First-principles data

Ti3Ta3Al2C4 (space group P3m1); r2SCAN; lattice constant a 3.082 Å; lattice constant c 18.74 Å; density 8.491 g/cm³; mean distance to the nearest neighbour 2.259 Å
PbSi3Ge4 (space group R3m); rev-vdW-DF2; density of states within about 0.2 eV of the Fermi level 0.139 states/eV per atom